Calculated properties

## SrRhAs (space group P213), (001) surface, 9.7 Å film
mBEEF results
remark: doubtful: it includes the strain energy of another functional's geometry
surface energy per unit area: 1.03 J m-2

## AgRbS3 (001) surface (space group #15), d_slab = 3.5 Å
HSE06 results
computed minimum direct band gap: 3.131 eV

## Y8Sb3PTe4 (space group R-3m)
PBEsol results
electronic density of states near the Fermi level (within about 0.4 eV): 0.388 states/eV per atom

## VGaO4 (001) surface (space group #12), d_slab = 6.2 Å
PET-MAD-S 1.6+D3(BJ) (machine-learned potential) results
surface energy per unit area: 0.57 J m-2

## Mn2Rh3Sb (space group P-3m1), (10-10) surface, 15.0 Å film
PBEsol results
electronic density of states near the Fermi level (within about 0.2 eV): 0.446 states/eV per atom
spin polarization ratio near the Fermi energy: 34.41 %
maximum local spin moment: 4.040 μ_B

## Rh4Ir3Co3La2 (space group #44)
PBEsol+DMFT results
maximum dynamically screened moment of a d shell in the paramagnetic state: 1.022 μ_B
max. d-shell μ_inst: 1.694 μ_B
m*/m_band: 1.882

## In4Al2N4SbP (space group #8)
LDA results
electronic density of states near the Fermi level (within about 0.4 eV): 0.067 states/eV per atom

## RhIr4Y2B4 (space group #69), neutral missing Y atom, 33-atom cell, μ_i = μ_i(pure element)
PBEsol results
formation enthalpy: 3.47 eV

## Ni2Ru4Sc3Hf3 (space group #139)
PBEsol results
E_f: -0.63 eV/atom

## AlSc3Ga2N4P2 (space group #8)
r²SCAN results
cell volume per atom: 15.8 Å3/atom

## Pd2Ta (space group #71), Ga substitutional on Pd, site fraction 1/18
r²SCAN results
substitution energy E_sub: 0.12 eV

## 2H-WTe2 (space group #194), Ge substitutional on W, site fraction 1/8
HSE06 results
computed ε(lowest unoccupied) − ε(highest occupied): 0.000 eV